Calculations on MoOI3 adsorbed on Si-terminated Mo3Si(110) with detailed balance with unit sticking on r2SCAN+rVV10//rev-vdW-DF2 (remark: the same calculation in rev-vdW-DF2 missed its lab check on binding energies) yield a log10 k_des(200 °C) in s⁻¹ of -25.3, a log10 k_des(300 °C) in s⁻¹ of -17.5 and a log10 k_des(400 °C) in s⁻¹ of -12.0. Calculations on the reaction O-H* + MoOF4 → O-MoOF3* + HF at a full inhibitor layer of bis(dimethylamino)dimethylsilane (bound by SiMe2(NMe2)2 + H* → SiC4H12N* + C2H7N; 2.1 per nm²), less one molecule per cell, on amorphous SiO2 with 4.1 OH/nm² (1.45 nm² surface unit cell) with optB88-vdW//r2SCAN+rVV10 (remark: not checked against measurements; one patch of a glass that a learned potential made; the reference layer relaxed to a lower form; the slab has a lower form) yield a TS energy relative to separated reactants of -0.04 eV, an inhibitor-induced shift in transition-state energy (inhibited minus uninhibited surface, each at its best site) of 0.49 eV, a ΔE_rxn (separated reactants → adsorbed products) of -0.29 eV and an overall reaction energy, separated reactants to separated products of 0.14 eV. With r2SCAN-D4//ωB97X-D3(BJ), we obtain for SbOBr → SbBr + O (gas phase) (remark: not checked against measurements) a bond dissociation energy D_0 of 4.47 eV. Calculations on interstitial potassium in tungstic oxide (P21/c) with DD-RSH-CAM (remark: a lower state may be missing; a less sure level; this method missed its lab check) yield an E(+/0) - E_VBM of 3.42 eV and an E_CBM - E(+/0) of 0.47 eV. Calculations on the gas-phase dissociative electron attachment e⁻ + BMe2(CH2tBu) → BMe(CH2tBu) + CH3⁻ with PBE0-D3(BJ)//ωB97X-D3(BJ) (remark: not checked against measurements) yield a thermodynamic threshold energy at 0 K of 4.23 eV. With PBEsol on rescaled r2SCAN geometries, we obtain for an unsupported 0.76-nm-thick nanosheet with (111) faces, made of ruthenium monosilicide (Pm-3m) (9 atomic planes, both outermost planes Si, [10-1] transport at 300 K) (remark: not checked against measurements) a Sharvin conductance per unit width of 6.70 G₀/nm, an area-normalized ballistic conductance of 0.686 ×10¹⁵ S/m², a per-area ballistic conductance ratio (G/A)/(G/A)_bulk of 1.52 and an electrical conductivity normalized to the bulk value for the same constant relaxation time of 0.821. With r²SCAN, we obtain for Hf0.5Zr0.5O2 in the polar orthorhombic Pca2_1 structure with La replacing 12.5% and Ge replacing 6.25% of the cations, charge-balanced by vacancies on 3.12% of the O sites (stress-free, single Hf13Zr13La4Ge2O62 special quasirandom structure, lowest-barrier path found without constraints for polarization reversal in 32 formula units) (remark: not checked against measurements) an activation barrier for ferroelectric switching of 97.5 meV per formula unit. With LDA on r2SCAN+rVV10 geometries, we obtain for a free-standing (100) film of 6 cation layers cut from rutile (P42/mnm) TiO2 (2×2 cell, with 3 NH3 taken up on each face per 54 Å² cell) (remark: not checked against measurements; these methods wrongly put other TiO2 phases below rutile) a total energy referenced to the bulk P42/mnm rutile phase and isolated NH3 molecules (T = 0 K) of -49.9 meV per cation. Calculations on C2H5* dissociation into CH3* and CH2* on the Al/Rh-terminated RhAl(110) surface with RPBE//rev-vdW-DF2 yield an activation energy from the adsorbed reactant of 1.50 eV. Calculations on the gas-phase reaction SiH4 + H2S → SiH3(SH) + H2 with PBE0-D3(BJ) yield an imaginary frequency of the transition state (absolute value) of 1272 cm^-1, an internuclear distance of the partially broken S-H bond in the activated complex of 1.686 Å, an internuclear distance of the partially broken Si-H bond in the activated complex of 1.705 Å, a length of the incipient H-H bond at the saddle point of 0.986 Å and a Si···S separation in the TS structure for the nascent bond of 2.510 Å. With ωB97M-V//ωB97X-D3(BJ), we obtain for Cl-atom loss on electron ionization of gaseous TaCl5(OH2) (products: TaCl4(OH2)⁺ + Cl + 2 e⁻) (remark: not checked against measurements) a thermodynamic threshold energy at 0 K of 10.49 eV. Calculations on SiH2 on clean TiN(100) (0.86 intact molecules per nm²) with rev-vdW-DF2 (remark: the same calculation in r2SCAN+rVV10 missed its lab check) yield an E_ad (negative values indicate attraction to the surface) of -2.77 eV.